First-principles data

tetragonal ScHfCo2(1 1 0) surface [P4/mmm], d_slab = 4.4 Å
functional: HSE06
net magnetization: 0.21 Bohr magnetons per atom

trigonal KMnSbCl6 [P312], neutral Cu interstitial defect (Cu_i), 27-atom supercell, elemental reference states
functional: revTPSS
remark: doubtful: it includes the strain energy of another functional's geometry
formation enthalpy: 1.74 eV

W2Pt4Ni3, (100) film, around 8 Å in thickness, indices relative to the ordered structure's axes, outermost Ni exchanged for Co
functional: HSE06
net magnetization: 0.11 Bohr magnetons per atom

Nb8Ru, (101) film, about 9 Å thick ({310} on the underlying cubic axes), with Ta for the outermost Nb
functional: HSE06
remark: doubtful: this k-mesh is coarse for a metal
work function: 3.78 eV

monoclinic MgBe2Se3(0 1 0) surface [Cc], d_slab = 5.8 Å
functional: PBEsol
E_vac − E_VBM: 5.68 eV

orthorhombic LaAsS [Pnma], neutral antisite As on the S sublattice (AsS), 48 atoms/cell
functional: HSE06
remark: doubtful: the k-points may have missed a band edge, or a crossing of bands
calculated energy separation between the highest filled and lowest empty states: 0.025 eV

monoclinic MnPdTe4(0 1 0) surface [C2/m], d_slab = 4.0 Å
functional: PBEsol
work function: 4.45 eV

tetragonal Be2GeSiAs4 [I-4]
functional: OFR2
formation energy from the elements: -0.23 eV per atom

orthorhombic Ta4RuRh3Ga2Al2 [Imm2]
functional: SevenNet-l3i5 (machine-learned potential)
V/N: 15.7 A^3/atom

orthorhombic CaRuGa2(1 0 0) surface [Pnma], d_slab = 11.0 Å
functional: HSE06
remark: doubtful: it includes the strain energy of another functional's geometry
surface energy γ: 1.33 J/m²

cubic indium(III) nitride, Re dopant on an In site (ReIn), on 1 of 16 sublattice sites
functional: r2SCAN+rVV10
remark: doubtful: the moment doesn't fit the electron count, so bands are partly filled on this k-mesh
calculated energy separation between the highest filled and lowest empty states: 0.000 eV

cubic V7Ge [Pm-3], As dopant on a Ge site (As_Ge), on 1 of 4 sublattice sites
functional: PET-OMat-S (machine-learned potential)
substitution energy: -0.37 eV